First-principles data

We ran PET-MAD-S 1.6+D3(BJ) (machine-learned potential) on Ca$_{2}$In$_{2}$S$_{5}$ (space group P$\bar{3}$m1) (+1.6% (0001) biaxial strain) (remark: without LO-TO splitting) and found that its ω$_{max}$(Γ) is 398 cm^-1. When Hf$_{4}$SeS (space group P$\bar{6}$m2) is calculated with SOGGA, the V/N is 19.3 Å³ per atom. When Y$_{3}$Ir$_{2}$Zn (space group P4/mmm) is calculated with DFT-HSE06 (remark: doubtful), the density of states N(E) averaged over approximately E$_{F}$ ± 0.2 eV is 0.274 states/eV per atom. When LaPtZnAl$_{2}$ (space group I4mm) is calculated with r2SCAN-L, the E$_{f}$ is -0.82 eV per atom.